Computed values

[ωB97X-D3(BJ)] gaseous CoCp(CO)(NCMe)⁺, doublet, cation of: (acetonitrile)(carbonyl)(cyclopentadienyl)cobalt: shortest Co–C bond length (central atom to ligand) = 1.849 Å, longest center-to-ligand Co–C distance = 2.136 Å, Co–N distance = 1.916 Å, angle at Co between C and the center of the Cp ring = 126 degrees, angle C-Co-N = 99 degrees, Cnt–Co–N angle (Cnt = cyclopentadienyl centroid) = 132 degrees